At the r2SCAN level, Nb5Mo (space group P4/mmm, No. 123) (under +3.6% shear between [001] and [110]) shows a ⟨dNN⟩ of 2.763 angstrom, a minimum first-shell coordination distance d_min of Mo of 2.741 angstrom and a maximum distance from Mo to its first-shell neighbors of 2.845 angstrom.

At the r2SCAN level, TaV2Nb2Si10 (space group I4/mmm, No. 139) shows a volume per atom of 13.8 Å^3/atom.

According to HSE06+D3, CS2 (space group P42/mnm) (at 0.5 GPa) has a calculated VBM–CBM gap of 3.84 eV.

At the HSE06 level, WSBr2I2 (space group P1, No. 1) (remark: doubtful: it includes the strain energy of another functional's geometry) shows an enthalpy of formation of -0.36 eV/atom.

At the HSE06 level, K2TlAs (space group Amm2, No. 38) shows an enthalpy of formation of -0.33 eV/atom.

At the r2SCAN level, Cr3Sn (space group Pm-3n, No. 223) shows an enthalpy of formation of 0.50 eV/atom.

At the SevenNet-l3i5 (machine-learned potential) level, W2CoAg (space group Pmm2, No. 25) shows an enthalpy of formation of 0.55 eV/atom.

At the r2SCAN level, Fe3Rh2PtNi2 (space group Cm, No. 8) shows a total magnetic moment per atom of 1.61 Bohr magnetons per atom.

According to vdW-DF-cx, BaMn2NP (space group Cmcm, No. 63) (under an applied pressure of 10 GPa) (remark: not the ground state) has a calculated VBM–CBM gap of 0.00 eV.

At the HSE06 level, Rb3ClBr2 (space group P-3m1) shows a bulk modulus B0 of 13 GPa.

According to r2SCAN, Cr2Os (space group Fd-3m, No. 227) has an enthalpy of formation of 0.18 eV/atom.

According to PBEsol, SrCaTeO5 (space group Cm, No. 8) has a calculated VBM–CBM gap of 1.93 eV.

According to HSE06, YGaO3 (space group Pm-3m, No. 221) has an electron band mass of 0.49 mₑ.

At the SevenNet-0 (machine-learned potential) level, LiLa2FeO6 (space group R-3, No. 148) (remark: not the ground state) shows a volume per atom of 11.7 Å^3/atom.

At the LC-ωPBE level, O (space group R-3m, No. 166) (under an applied pressure of 1.5 GPa) shows a largest atomic spin magnetic moment of 0.823 Bohr magnetons and an optical transition energy (median) of 24.02 eV.

According to PBEsol+DMFT, Mn3Co4Ga (space group I41/amd, No. 141) has a max. long-lived d moment (PM state) of 3.254 Bohr magnetons and a largest instantaneous d-shell magnetic moment of 3.479 Bohr magnetons.